Simulation summary

| formula | symmetry | functional | result |
|---|---|---|---|
| orthorhombic Fe2 Mn1 Ni7 Pd2 | Pmm2, #25 | rMS-RPBEl | density of states within about 0.4 eV of the Fermi level 0.621 states/eV per atom; spin polarisation near the Fermi level -47.87 %; largest spin moment on one atom 3.629 μB |
| SrAs4O6Br2 | I4/mmm | DFT (r2SCAN) | density of states within about 0.4 eV of the Fermi level 0.086 states/eV per atom |